Compound & Case & Method & Result \\
\hline
gas-phase reaction HfCp2Cl2 + Si(NH2)3 → HfCp2Cl + SiCl(NH2)3 & second reactant: a molecular model of a K centre, which is a threefold Si with an unpaired electron; surface modeled: silicon nitride & ωB97X-D3(BJ) & Hf Hirshfeld charge (first product) 0.39 e; length of the newly formed Si–Cl bond in the second product 2.07 Å; MBO(Si–Cl) for the new bond in the second product 1.10; Hirshfeld charge of the silicon atom in the second product 0.44 e \\
the gas-phase abstraction Hf(CH3O)4 + H → Hf(CH3O)3(HCHO) + H2 & - & ωB97X-D3(BJ) & Hf Hirshfeld charge (first product) 0.89 e; r(H-H) for the newly formed bond in product 2 0.76 Å; Mayer bond index for the second product's new H-H bond 1.00 \\